Calculated properties

Task: estimate the DFT-PBEsol result for the magnesium platinum arsenide MgPtAs (F-43m).
Answer: softest optical mode frequency at q = 0 (negative if unstable) 119.2 1/cm, electron-phonon coupling strength λ 0.731 and 300 K electron mean free path 4.736 nm

Task: estimate the PET-OMat-S (machine-learned potential) result for alpha-Sn (under biaxial strain of -0.5% in the (110) plane).
Answer: softest optical mode frequency at q = 0 (negative if unstable) 179.3 1/cm

Q: What does DFT-PBEsol give for Fr₂WOCl₅ (I4mm) (under biaxial strain of +3% in the (001) plane)?
A: The softest optical mode frequency at q = 0 (negative if unstable) is 15.70 1/cm.

Task: estimate the DFT-PBEsol result for the iron silicide FeSi₂ (P4/mmm) (uniaxial strain ε = -1% along [001]).
Answer: softest optical mode frequency at q = 0 (negative if unstable) 229.7 1/cm

Task: estimate the DFT-HSE06 result for Pd2AgSn2 (P-3m1).
Answer: softest optical mode frequency at q = 0 (negative if unstable) 73.95 1/cm

Task: estimate the DFT-PBEsol result for Mg₂SeTe (I-42d) (under biaxial strain of -0.75% in the (100) plane).
Answer: softest optical mode frequency at q = 0 (negative if unstable) 58.19 1/cm, mean κ_lat (T = 300 K) 6.937 W m⁻¹ K⁻¹, lattice thermal conductivity κ_⊥ (normal to c) at 300 K 6.993 W m⁻¹ K⁻¹, κ_L along the c axis at 300 K 6.827 W m⁻¹ K⁻¹ and isotopically pure lattice thermal conductivity κ_pure at 300 K, averaged over x, y and z 7.158 W m⁻¹ K⁻¹

Task: estimate the DFT-PBEsol result for Cd2SSe (I41/amd) (at 2 GPa).
Answer: softest optical mode frequency at q = 0 (negative if unstable) 46.00 1/cm

Task: estimate the DFT-PBEsol result for Cd5Se3Te2 (Imm2) (-0.8% biaxial strain in the (010) plane).
Answer: softest optical mode frequency at q = 0 (negative if unstable) 29.79 1/cm

Task: estimate the DFT-r2SCAN result for α-SrSiO₃ (C2/c) (under biaxial strain of +3.6% in the (001) plane).
Answer: softest optical mode frequency at q = 0 (negative if unstable) 82.25 1/cm, average electronic part of the relative permittivity 2.591 and orientationally averaged refractive index in the long-wavelength limit 1.610
Experiment gives unstrained SrSiO3 (C2/c) a refractive index of 1.637 (at 589 nm, along c).

Q: What does MACE-MPA-0 (machine-learned potential) give for the Ba-Sr-Na compound Ba₂SrNa (F-43m)?
A: The softest optical mode frequency at q = 0 (negative if unstable) is 59.00 1/cm.

Q: What does DFT-PBEsol give for Mg2Cd4S3Se3 (P3m1) (+1% biaxial strain in the (0001) plane)?
A: The softest optical mode frequency at q = 0 (negative if unstable) is 24.06 1/cm.

Q: What does PET-MAD-S 1.6 (machine-learned potential) give for the Ti-Mo-Pd compound Ti₃Mo₂Pd (P4/mmm)?
A: The softest optical mode frequency at q = 0 (negative if unstable) is 91.70 1/cm.